wurtzite aluminum nitride (P6_3mc, No. 186), boron incorporated on the nitrogen sublattice, charge state +4, off-site B (interstitial–vacancy-like), free-carrier scattering neglected, defect concentration 1×10²⁰ cm⁻³, directionally averaged by PBEsol (partly with r²SCAN force constants) + T-matrix and Boltzmann transport (remark: the same calculation in r2SCAN missed its lab check on dopants that give free carriers; the defect's scattering is probably a little low) => lattice thermal conductivity at room temperature with a boundary scattering length of 20 nm 20.9 W/(m K), lattice thermal conductivity at room temperature with a boundary scattering length of 100 nm 35.8 W/(m K), lattice thermal conductivity at room temperature with a boundary scattering length of 1000 nm 57.4 W/(m K)
3C-SiC (F-43m), Mo on C's site, charge +2, Mo relaxed off the site, no free-carrier scattering by HSE06 (partly with r²SCAN force constants) + T-matrix and Boltzmann transport (remark: the same calculation in r2SCAN missed its lab check on dopants that give free carriers; the defect's scattering is probably a little low; may not be converged in the phonon mesh; rough, as it's largely extrapolated to long waves; from a small supercell, whose images affect the defect strongly) => lattice thermal conductivity κL (300 K, 1e21 defects/cm³) 52.2 W/(m K)
c-boron nitride, antimony incorporated on the boron sublattice, defect charge +1, spin moment 1 μB, 1×10²⁰ defects per cm³, phonon-electron scattering not included by r²SCAN + T-matrix and Boltzmann transport (remark: this method missed its lab check on dopants that give free carriers; the defect's scattering is probably a little low; leaves out scattering by the defect's spin or reorientation) => lattice thermal conductivity κL at room temperature including only the force-constant perturbation of the defect 365 W/(m K)
diamond-cubic germanium (Fd-3m, No. 227), interstitial fluorine, q = -1, without phonon-carrier scattering by r²SCAN + T-matrix and Boltzmann transport (remark: this method missed its lab check on dopants that give free carriers) => lattice thermal conductivity at room temperature for a defect concentration of 1 × 10¹⁷ cm⁻³ 60.4 W/(m K), phonon thermal conductivity at room temperature and a defect density of 1 × 10¹⁸ cm⁻³ 60.1 W/(m K), lattice thermal conductivity κl (300 K, 1e19 defects/cm³) 58.3 W/(m K), κL at room temperature with 1 × 10²⁰ defects/cm³ 49.3 W/(m K), lattice thermal conductivity κL (300 K, 1e21 defects/cm³) 30.9 W/(m K)
carbon (C) (Fd-3m, No. 227), substitutional manganese dopant, q = -1, without phonon-carrier scattering by r²SCAN + T-matrix and Boltzmann transport (remark: this method missed its lab check on dopants that give free carriers) => lattice thermal conductivity at room temperature for a defect concentration of 1 × 10¹⁷ cm⁻³ 2320 W/(m K), phonon thermal conductivity at room temperature and a defect density of 1 × 10¹⁸ cm⁻³ 2170 W/(m K), lattice thermal conductivity κl (300 K, 1e19 defects/cm³) 1520 W/(m K), κL at room temperature with 1 × 10²⁰ defects/cm³ 606 W/(m K)
zinc-blende AlAs (F-43m), Sn on Al's site, charge +1, no free-carrier scattering, 1e20 defects/cm³ by r²SCAN + T-matrix and Boltzmann transport (remark: this method missed its lab check on dopants that give free carriers; the defect's scattering is probably a little low) => lattice thermal conductivity at room temperature with a boundary scattering length of 20 nm 7.41 W/(m K), lattice thermal conductivity at room temperature with a boundary scattering length of 100 nm 15.8 W/(m K), lattice thermal conductivity at room temperature with a boundary scattering length of 1000 nm 27.1 W/(m K)
β-silicon nitride, indium incorporated on the silicon sublattice, charge state -1, free-carrier scattering neglected, defect concentration 1 × 10²⁰ cm⁻³, directionally averaged by PBEsol (partly with r²SCAN force constants) + T-matrix and Boltzmann transport (remark: the same calculation in r2SCAN missed its lab check on dopants that give free carriers; the defect's scattering is probably a little low; may not be converged in the phonon mesh; this method makes the pure crystal's conductivity far too high) => lattice thermal conductivity at room temperature with a boundary scattering length of 20 nm 15.3 W/(m K), lattice thermal conductivity at room temperature with a boundary scattering length of 100 nm 25.5 W/(m K), lattice thermal conductivity at room temperature with a boundary scattering length of 1000 nm 36.5 W/(m K)
indium gallium zinc oxide (ZnInGaO4) (R3m, No. 160), Zn vacancy, modeled as ordered, 1 x 10^20 defects per cm^3 of charge -2, ignoring phonon scattering by free carriers, mean over all directions by PBEsol (partly with r²SCAN force constants) + T-matrix and Boltzmann transport (remark: the same calculation in r2SCAN missed its lab check on dopants that give free carriers; the defect's scattering is probably a little low; the real, disordered material conducts heat much less well; a lower structure may have been missed; this charge state may not be the stable one) => lattice thermal conductivity at room temperature with a boundary scattering length of 20 nm 4.46 W/(m K), lattice thermal conductivity at room temperature with a boundary scattering length of 100 nm 7.18 W/(m K), lattice thermal conductivity at room temperature with a boundary scattering length of 1000 nm 11.9 W/(m K)